* amorphous Ga-Zn oxide (Ga:Zn = 5:1), 12 Zn atoms, defect-free, quenched sample 5: r²SCAN with semicore states (remark: such values missed their lab check; a learned potential made the glass) site-averaged absolute value of C_Q for ⁶⁷Zn (all Zn sites) 18.4 MHz, mean zinc-67 quadrupolar coupling magnitude C_Q for the 10 atoms with 4 oxygen nearest neighbours 18.6 MHz